{"compound": "an O vacancy with 2 N in place of 2 O beside it near the interface of amorphous Al2O3 on amorphous InGaZn4O7", "system": "0.2 Å into the amorphous Al2O3 from interface 1", "method": "HSE06", "remark": "one site in one model; this method missed its lab check", "isotropic N-14 hyperfine coupling of the atom with the most spin (charge state +1) [MHz]": 19.1}
{"compound": "O-vacancy complex with 2 N in place of 2 neighboring O, near the interface between amorphous Al2O3 and the amorphous InGa3Zn2O8 beneath it", "system": "0.7 angstroms inside the Al2O3 (amorphous) from interface 1", "method": "HSE06", "remark": "one site in one model; this method missed its lab check", "isotropic N-14 hyperfine coupling of the atom with the most spin (charge state +1) [MHz]": 25.5}